Calculated properties

Formula & Theory & Remark & Conduction offset (film less substrate) [eV] \\
\hline
ScVO4(110) [I41/amd]/PbS(100) [Fm-3m] & r2SCAN+rVV10 with HSE06 band edges & this method missed its lab check & -0.11 \\
La2Si2O7(011) [P21/c]/BiAlO3(11-20) [R3c] & r2SCAN+rVV10 with HSE06 band edges & - & 2.63 \\
AlF3(10-14) [R-3c]/PbS(110) [Fm-3m] & r2SCAN+rVV10 with HSE06 band edges & this method missed its lab check & 3.55 \\
Bi4Ge3O12(100) [I-43d]/SrO2(001) [I4/mmm] & r2SCAN+rVV10 with HSE06 band edges & this method missed its lab check & -1.59 \\
PbS(100) [Fm-3m]/Ca4As2O(001) [I4/mmm] & r2SCAN+rVV10 with HSE06 band edges & this method missed its lab check & -1.17 \\
PbI2(0001) [P63mc] [4H polytype]/MnO2(101) [P42/mnm] & r2SCAN+rVV10 with HSE06 band edges & this method missed its lab check & 1.46 \\
I4mm Pb2ZrTiO6(110) [perovskite (100)] on F-43m InP(100) & r2SCAN+rVV10 with HSE06 band edges & this method missed its lab check & 0.70 \\
GeSb2Te4(0001) [R-3m]/BaSiO3(001) [P212121] & r2SCAN+rVV10 with HSE06 band edges & this method missed its lab check & -4.07 \\
P63/mmc WS2(0001) on Fm-3m PbS(111) & r2SCAN+rVV10 with HSE06 band edges & this method missed its lab check & 0.00 \\
KSnAs(10-10) [P63mc]/CsPbCl3(100) [Pm-3m] & r2SCAN+rVV10 with HSE06 band edges & this method missed its lab check & 0.46 \\
GaP(110) [F-43m]/TlI(001) [Cmcm] & r2SCAN+rVV10 with HSE06 band edges & this method missed its lab check & 0.74 \\
CuAlS2(110) [I-42d]/Bi4Ge3O12(110) [I-43d] & r2SCAN+rVV10 with HSE06 band edges & this method missed its lab check & 0.95 \\